## Ag1 Ca1 In2 [R3m]
r2SCAN+SOC results
ΔEf: -0.34 eV atom⁻¹